crystal & theory & remark & result \\
\hline
a single Cu adatom on W(110) with Cr in a quarter of its top layer & RPBE & not checked against measurements; the slab's magnetism may be an artefact; the added element's arrangement is assumed & minimum activation energy for surface diffusion by hopping 0.318 eV \\
isolated Cu adatom on Co(0001) whose top layer contains Ge at a fraction of 1/4 & r2SCAN+rVV10 & not checked against measurements; the added element's arrangement is assumed & minimum activation energy for surface diffusion by hopping 0.312 eV \\
lone Al ad-atom directly on GaN(10$\bar{1}$0), with no layer in between & HSE06//r2SCAN+rVV10 & the same calculation in r2SCAN+rVV10 missed its lab check on barriers & minimum activation energy for surface diffusion by hopping 0.321 eV \\
Cu/m-HfO$_2$($\bar{1}$11) (single adatom, clean surface) & r2SCAN+rVV10 & this method missed its lab check on barriers; the search for paths was incomplete; a lower route may have been missed & minimum activation energy for surface diffusion by hopping 0.762 eV \\
a single Ru adatom on Ti(0001) under 3% of biaxial compression & RPBE & not checked against measurements; probably depends on the cell's size; the clean slab's structure differs between functionals & minimum activation energy for surface diffusion by hopping 0.273 eV \\
isolated Ru adatom on clean β-Si$_3$N$_4$(0001) & HSE06//r2SCAN+rVV10 & the same calculation in r2SCAN+rVV10 missed its lab check on barriers; assumes that the spin changes freely along the path; the surface is metastable, as it has a lower form & minimum activation energy for surface diffusion by hopping 2.345 eV \\
a single W adatom on bare InP(110) & rev-vdW-DF2 & the same calculation in r2SCAN+rVV10 missed its lab check on barriers; the adatom is metastable, as it's lower once it enters or rearranges the surface; it may sink or react before it hops; it lies within the top layers, so is no ordinary adatom; assumes that the spin changes freely along the path & minimum activation energy for surface diffusion by hopping 1.633 eV \\
one Co atom coadsorbed with 0.25 monolayer of S on Cu(111) & DFT (PBEsol) & not checked against measurements; the added element's arrangement is assumed & minimum activation energy for surface diffusion by hopping 0.688 eV \\
isolated Au adatom on clean β-Mo$_2$N(001) & RPBE & the same calculation in r2SCAN+rVV10 missed its lab check on barriers & minimum activation energy for surface diffusion by hopping 0.700 eV; E$_d$ (hopping, second easiest direction) 0.726 eV \\
a single V adatom on monolayer MoS2 & r2SCAN+rVV10 & this method missed its lab check on barriers & minimum activation energy for surface diffusion by hopping 0.668 eV \\
Rh adatom on Ru(10$\bar{1}$0) & RPBE & the same calculation in r2SCAN+rVV10 missed its lab check on barriers; the slab's magnetism may be an artefact & minimum activation energy for surface diffusion by hopping 0.454 eV; E$_d$ (hopping, second easiest direction) 1.137 eV \\
lone manganese adatom on monolayer WSe$_2$ & DFT (PBEsol) & the same calculation in r2SCAN+rVV10 missed its lab check on barriers & minimum activation energy for surface diffusion by hopping 0.262 eV \\
Ti adatom on Mo(100) & r2SCAN+rVV10 & this method missed its lab check on barriers; the slab's magnetism may be an artefact & minimum activation energy for surface diffusion by hopping 0.730 eV \\
lone Au ad-atom directly on AlN(10$\bar{1}$0), with no layer in between & rev-vdW-DF2 & the same calculation in r2SCAN+rVV10 missed its lab check on barriers & minimum activation energy for surface diffusion by hopping 0.369 eV; E$_d$ (hopping, second easiest direction) 0.698 eV \\
a single Cu adatom on bare NiSi(010), in the setting Pnma, whose b is the shortest axis & rev-vdW-DF2 & the same calculation in r2SCAN+rVV10 missed its lab check on barriers; the adatom is metastable, as it's lower once it enters or rearranges the surface; the thin slab distorts; the surface is metastable, as it has a lower form & minimum activation energy for surface diffusion by hopping 0.481 eV; E$_d$ (hopping, second easiest direction) 1.130 eV \\
a single Rh adatom on bare InAs(110) & DFT (PBEsol) & the same calculation in r2SCAN+rVV10 missed its lab check on barriers; the adatom is metastable, as it's lower once it enters or rearranges the surface; it lies within the top layers, so is no ordinary adatom & minimum activation energy for surface diffusion by hopping 0.672 eV; E$_d$ (hopping, second easiest direction) 1.851 eV \\
single Bi atom adsorbed on the bare Ta-terminated θ-TaN(0001) surface & RPBE & the same calculation in r2SCAN+rVV10 missed its lab check on barriers & minimum activation energy for surface diffusion by hopping 0.401 eV \\
single Cl adatom on bare Ti-terminated TiN(111) & r2SCAN+rVV10 & this method missed its lab check on barriers; the program warned about an electronic state; the slab's magnetism may be an artefact & minimum activation energy for surface diffusion by hopping 0.340 eV \\
a single Ru adatom on Zn(0001) & RPBE & the same calculation in r2SCAN+rVV10 missed its lab check on barriers; the adatom is partly embedded, or the surface buckles under it & minimum activation energy for surface diffusion by hopping 0.917 eV \\
S adatom on Ni(111) & RPBE & the same calculation in r2SCAN+rVV10 missed its lab check on barriers & minimum activation energy for surface diffusion by hopping 0.265 eV \\
a single Au adatom on Ir(111) & r2SCAN+rVV10 & this method missed its lab check on barriers & minimum activation energy for surface diffusion by hopping 0.172 eV \\
a single Ir adatom on Ta(100) & RPBE & the same calculation in r2SCAN+rVV10 missed its lab check on barriers & minimum activation energy for surface diffusion by hopping 2.047 eV; activation energy for adatom exchange with a surface atom 2.023 eV \\
single Co adatom on bare CoSi2(111), ending in a Si-Co-Si trilayer & rev-vdW-DF2 & the same calculation in r2SCAN+rVV10 missed its lab check on barriers & minimum activation energy for surface diffusion by hopping 1.847 eV \\
a single Ir adatom on Ag(111) & DFT (PBEsol) & the same calculation in r2SCAN+rVV10 missed its lab check on barriers & minimum activation energy for surface diffusion by hopping 0.009 eV \\